Simulation summary

When the (11$\bar{2}$6) face of Mg1 O12 P3 Ti2 (R$\bar{3}$c, No. 167) (outermost layer O, subsurface O and 4 O) is calculated with r2SCAN meta-GGA, the surface formation energy is 0.8 J m⁻².
When the (010) face of Ir1 La2 Mg4 Rh1 (Amm2, No. 38) (outermost layer Ir1 La2 Mg4 Rh1, subsurface Ir1 La2 Mg4 Rh1) is calculated with r2SCAN meta-GGA, the surface formation energy is 1.0 J m⁻².
When the (010) surface of ScAu3 (Pmmn) (ending in half a plane of Au over ScAu) is calculated with r2SCAN meta-GGA, the surface formation energy is 1.2 J m⁻².
When the (001) face of Ni1 Pd2 Zn3 (P4/mmm, No. 123) (outermost layer a half layer of Zn, subsurface Pd, Zn and Ni) is calculated with r2SCAN meta-GGA, the surface formation energy is 1.7 J m⁻².